First-principles data

PbSc3C in No. 221; DFT (PBE); Drude plasma energy (mean over directions): 2.852 eV; resistivity times mean free path, ρλ (mean over directions): 20.23 10⁻¹⁶ Ω m²; Poisson's ratio (Hill average): 0.188; longitudinal speed of sound in a polycrystal: 5.669 km/s; transverse speed of sound in a polycrystal: 3.515 km/s; elastic Debye temperature: 432.3 K
Ga3Ag2 in No. 164; DFT (PBE); Drude plasma energy (mean over directions): 7.790 eV; Drude plasma energy (in the basal plane): 7.597 eV; Drude plasma energy (along c): 8.161 eV; resistivity times mean free path, ρλ (mean over directions): 9.140 10⁻¹⁶ Ω m²; resistivity times mean free path, ρλ (in the basal plane): 9.603 10⁻¹⁶ Ω m²; resistivity times mean free path, ρλ (along c): 8.337 10⁻¹⁶ Ω m²
In2Tl in No. 191; DFT (PBEsol); Drude plasma energy (mean over directions): 8.048 eV; Drude plasma energy (in the basal plane): 8.167 eV; Drude plasma energy (along c): 7.804 eV; resistivity times mean free path, ρλ (mean over directions): 9.396 10⁻¹⁶ Ω m²; resistivity times mean free path, ρλ (in the basal plane): 9.024 10⁻¹⁶ Ω m²; resistivity times mean free path, ρλ (along c): 10.24 10⁻¹⁶ Ω m²
Tl3Lu in No. 221; DFT (PBE); Drude plasma energy (mean over directions): 6.649 eV; resistivity times mean free path, ρλ (mean over directions): 10.65 10⁻¹⁶ Ω m²; Poisson's ratio (Hill average): 0.373; longitudinal speed of sound in a polycrystal: 2.246 km/s; transverse speed of sound in a polycrystal: 1.012 km/s; elastic Debye temperature: 113.4 K
SbIn in No. 221, keeping the RhIn lattice; DFT (PBE); Drude plasma energy (mean over directions): 14.21 eV; resistivity times mean free path, ρλ (mean over directions): 4.447 10⁻¹⁶ Ω m²
hexagonal close-packed zinc metal; DFT (PBE); Drude plasma energy (mean over directions): 9.052 eV; Drude plasma energy (in the basal plane): 8.718 eV; Drude plasma energy (along c): 9.686 eV; resistivity times mean free path, ρλ (mean over directions): 9.299 10⁻¹⁶ Ω m²; resistivity times mean free path, ρλ (in the basal plane): 9.613 10⁻¹⁶ Ω m²; resistivity times mean free path, ρλ (along c): 8.729 10⁻¹⁶ Ω m² [expt.: plasma energy = 10.01 eV, plasma energy = 10 eV]
Sn2CuAg in No. 25, keeping the AgCuAl2 lattice; DFT (PBEsol) (remark: doubtful); Drude plasma energy (mean over directions): 9.987 eV
Au4Pt in No. 229; DFT (PBEsol); Drude plasma energy (mean over directions): 5.266 eV; resistivity times mean free path, ρλ (mean over directions): 13.00 10⁻¹⁶ Ω m²